Computed values

Task: estimate the HSE06 hybrid DFT result for Ti on Hf's site next to a vacancy of O in monoclinic HfO2 (space group P21/c) (charge -1, spin 1/2, on the O site with 3 Hf at a mean 2.08 Å, about C1 symmetry, nucleus: Hf with 6 O at 2.03 to 2.28 Å, 3.79 Å from the atom with the most spin) (remark: hardly checked against measurements for such a metal; the isotropic part lacks core polarization).
Answer: isotropic ¹⁷⁷Hf hyperfine coupling a -77.0 MHz and axial ¹⁷⁷Hf hyperfine coupling b (A∥ = a + 2b) -3.34 MHz

Q: What does HSE06 hybrid DFT give for a Ti<sub>Hf</sub> center in monoclinic HfZrO<sub>4</sub> (hafnium zirconium oxide) (space group Pc) (polar orthorhombic phase, Hf and Zr in alternate (001) planes, charge -2, spin 1, about C1 symmetry, nucleus: Hf with 7 O at 2.06 to 2.29 Å, 3.53 Å from the atom with the most spin) (remark: hardly checked against measurements for such a metal; the isotropic part lacks core polarization)?
A: The isotropic ¹⁷⁷Hf hyperfine coupling a is 2.80 MHz and the axial ¹⁷⁷Hf hyperfine coupling b (A∥ = a + 2b) is 0.13 MHz.

Task: estimate the HSE06 hybrid DFT result for a vacancy of Si in HfSiO4 (space group I41/amd) (charge -3, spin 1/2, about Cs symmetry, nucleus: Hf with 8 O at 1.91 to 2.35 Å, 4.5 Å from the atom with the most spin) (remark: this charge is never the stable one; the isotropic part lacks core polarization).
Answer: isotropic ¹⁷⁷Hf hyperfine coupling a 4.38 MHz and axial ¹⁷⁷Hf hyperfine coupling b (A∥ = a + 2b) 0.50 MHz